Simulation summary

Calculations on an O atom (bonded to 2 In and 1 Ga at 1.88 to 2.16 Å) in low-density a-InGaZnO₄ (ρ = 5.24 g/cm³) (defect-free quenched configuration #8) with r2SCAN (remark: such values missed their lab check; a learned potential made the glass) yield a nuclear quadrupole coupling constant C_Q of ¹⁷O of 3.41 MHz and an electric field gradient asymmetry parameter of 0.80.